Calculated properties

compound, symmetry, functional, lowest optical phonon at the zone centre (negative if imaginary) [cm⁻¹]
magnesium telluromolybdate, P312, DFT-HSE06, -247.8